First-principles data

[HSE06 on r2SCAN geometries] amorphous oxide of Ga and Zn in the atomic ratio 1:1, Ga atom (bonded to 4 O; to 5 O without the defect; 1.97 Å from the defect) at an O vacancy (charge +2; the missing O was bonded to 2 Ga and 1 Zn; nearest metals Ga at 1.6 Å, Ga at 2.0 Å, Zn at 2.0 Å, Zn at 3.0 Å and Zn at 3.4 Å) (remark: such values missed their lab check; a learned potential made the glass; includes a lasting rearrangement of the glass): C_Q(⁷¹Ga) = -13.7 MHz